## (001)-oriented Nb2BaO6 surface (C2221), outermost layer half a layer of O, subsurface O, from the bulk band edges
r²SCAN results
ionization potential: 7.49 eV